Calculated properties

polar orthorhombic Hf₀.₅Zr₀.₅O₂ whose cation sites are 3.12% Gd and 3.12% Sc, with 1.56% of the O sites vacant to compensate, zero stress, single Hf₁₅Zr₁₅GdScO₆₃ SQS, homogeneous polarization switching via Pbcm, O ions crossing the cation planes | HSE06 on r2SCAN+rVV10 geometries (remark: 4f levels left out) | calculated E_g (at the transition state) 4.70 eV
Co-doped tetragonal (P42/nmc) Hf₀.₅Zr₀.₅O₂ with Co on 3.12% of cation sites and compensating vacancies on 1.56% of O sites, stress-free, Zr₁₆Hf₁₅CoO₆₃ SQS supercell, one configuration | r²SCAN (remark: not checked against measurements) | calculated E_g (counting any defect levels) 2.44 eV
wurtzite AlN with B on 25% of the cation sites, with the dopants filling whole columns along c, stress-free, Al36B12N48 cell, lowest unconstrained path found for polarization reversal in 48 formula units | HSE06 on r2SCAN+rVV10 geometries | calculated E_g (at the transition state) 4.97 eV
wurtzite GaN doped with 8.33% Gd on the cation sites, Ga₄₄Gd₄N₄₈ SQS (one configuration), (0001) film strained biaxially by +1%, homogeneous +P to -P or reverse switching through the layered hexagonal structure | HSE06 on r2SCAN+rVV10 geometries (remark: 4f levels left out) | calculated E_g (at the transition state) 2.87 eV